First-principles data

| Compound | Symmetry | System | Method | Remark | Result |
|---|---|---|---|---|---|
| Cu3NbO4 | I-42m, no. 121 | (213)-oriented surface | DFT-r2SCAN | perhaps lowered by a distortion | surface energy σ 0.40 J m⁻² |
| NaCaCl3 | R-3 | - | DFT-r2SCAN | - | theoretical density 2.12 g/cm³; energy above the lowest-energy combination of other phases 3 meV per atom; cohesion energy 3.89 eV per atom |
| GaAl4Sb5 | Imm2, no. 44 | - | AMSET (on r2SCAN's bands) | - | electron drift mobility in the PV cell 893.4 cm²/Vs; hole mobility (μ_h) of the cell's absorber 624.4 cm²/Vs |
| (NH4)2Ni(H2P2O7)2·2H2O | P-1 | - | r2SCAN+U+rVV10 | the magnetic order is undecided | maximum local moment m_max 1.74 μ_B; J_s 0.066 T; energy gain of the FM state over the most stable alternative spin configuration 0.0 meV per magnetic atom |